Simulation summary

We ran DFT (LDA) on Cs$_2$TaOBr$_5$ (space group #107) and found that its harmonic mean of the directional hole effective masses is 0.861 m0.

When Cs$_2$MoOBr$_5$ (space group #107) is calculated with BEEF-vdW, the harmonic mean of the directional hole effective masses is 2.539 m0 and the max. atomic spin moment m$_s$ is 0.836 μB.

When C4H6Cl10Si4 (space group P-1) is calculated with rVV10, the harmonic mean of the directional hole effective masses is 1.797 m0.

When BaHOI (space group #186) is calculated with PBEsol+D3(BJ), the harmonic mean of the directional hole effective masses is 1.109 m0.

We ran DFT-PBEsol on MgCd$_3$Zn$_6$S$_{10}$ (space group #6) and found that its harmonic mean of the directional hole effective masses is 0.491 m0.

When C10H4F3NO2S (space group P21/c) (at 6 GPa) is calculated with DFT (LDA) (remark: doubtful), the harmonic mean of the directional hole effective masses is 4.328 m0.

We ran r2SCAN+SOC on SrAg$_2$S$_2$ (space group #15) (remark: doubtful) and found that its harmonic mean of the directional hole effective masses is 0.777 m0.

We ran rev-vdW-DF2 on Ga2B2N3As (space group Imm2) (remark: doubtful) and found that its harmonic mean of the directional hole effective masses is 0.630 m0.

When LiAg$_2$TaSe$_4$ (space group #82) (-1.5% uniaxial strain parallel to [100]) is calculated with DFT-PBEsol (remark: doubtful), the harmonic mean of the directional hole effective masses is 0.797 m0.

We ran GLLB-SC on ZnSnSSe (space group #186) (+1% (0001) biaxial strain) and found that its harmonic mean of the directional hole effective masses is 0.661 m0.

We ran GLLB-SC on sphalerite ZnTe and found that its harmonic mean of the directional hole effective masses is 0.206 m0. When it is measured, the hole mass is 0.68 m_e.

We ran HISS on C$_6$H$_{12}$N$_2$S$_4$ (space group #2) (remark: doubtful) and found that its harmonic mean of the directional hole effective masses is 2.134 m0.

We ran rVV10 on XeC2O4F2 (space group C2/m) (remark: doubtful) and found that its harmonic mean of the directional hole effective masses is 4.950 m0.

We ran revTPSS on ZrTiO$_4$ (space group #109) and found that its harmonic mean of the directional hole effective masses is 2.059 m0.

When BaMgO$_2$ (space group #129) is calculated with DFT-r2SCAN (remark: doubtful), the harmonic mean of the directional hole effective masses is 1.458 m0.

We ran DFT (LDA) on β-Li$_3$N and found that its harmonic mean of the directional hole effective masses is 1.202 m0.

When Ge$_2$N$_2$O (space group #36) (+1.12% shear deformation between [100] and [010]) is calculated with DFT-r2SCAN, the harmonic mean of the directional hole effective masses is 1.396 m0, the strain energy is 0.182 meV/atom and the shearing stress (τ) is 0.509 GPa.

We ran DFT-PBEsol on KMgBiI$_6$ (space group #149) (+1.5% biaxial (0001) strain at constant perpendicular cell length) (remark: doubtful) and found that its harmonic mean of the directional hole effective masses is 2.364 m0.

We ran SOGGA on C$_4$H$_8$N$_{10}$O$_8$ (space group #2) (external pressure of 1 GPa) (remark: doubtful) and found that its harmonic mean of the directional hole effective masses is 5.213 m0.

When MgZn4Se2Te3 (space group R3m) (-2% uniaxial strain along [11-20]) is calculated with DFT-r2SCAN, the harmonic mean of the directional hole effective masses is 0.297 m0, the strain energy is 2.324 meV/atom and the tension-positive uniaxial stress is -1.352 GPa.

We ran TASK on CaIn$_2$Po$_4$ (space group #97) and found that its harmonic mean of the directional hole effective masses is 0.222 m0.

When NaInHfF$_6$ (space group #149) (+2% (10$\bar{1}$0) biaxial strain) is calculated with DFT-HSE06 (remark: doubtful), the harmonic mean of the directional hole effective masses is 2.025 m0.

We ran rVV10 on Sr3Sb2O4Te2 (space group R-3m) and found that its harmonic mean of the directional hole effective masses is 0.250 m0.

We ran DFT (LDA) on Sr2ZnF6 (space group I4/mmm) (remark: doubtful) and found that its harmonic mean of the directional hole effective masses is 4.629 m0.